Compound  System  Theory  Remark  Result
elementary step CH3N(CH)CH3* + * → CH3N(C)CH3* + H* on Ru(0001)  -  harmonic transition-state theory on optB88-vdW//rev-vdW-DF2  the same calculation in rev-vdW-DF2 missed its lab check on barriers  log10 k_fwd (s⁻¹) at 200 °C 12.8; log10 k_fwd (s⁻¹) at 300 °C 12.9; log10 k_fwd (s⁻¹) at 400 °C 13.0; log10 of the reverse reaction rate per site in s⁻¹ at unit coverages and 300 °C 6.5
gaseous RhCp(CNMe)  name: (cyclopentadienyl)(methyl isocyanide)rhodium  ωB97M-V//ωB97X-D3(BJ)  not checked against measurements; a ground state's spin is unsure  vertical ionization energy 6.07 eV; adiabatic ionisation energy 5.79 eV; vertical electron affinity 0.44 eV; EA_ad 1.07 eV